formula; space group; method; remark; energy of mixing from BaCaAs2 and BaCaP2 in the P-6m2 structure [meV/atom]
Ba3Ca3AsP5; R3; optB88-vdW; doubtful: it includes the strain energy of another functional's geometry; 3.806